Simulation summary

Q: What does r²SCAN give for olivine-type Mg2GeS4?
A: The elastic shear modulus is 32 GPa and the elastic modulus is 81 GPa.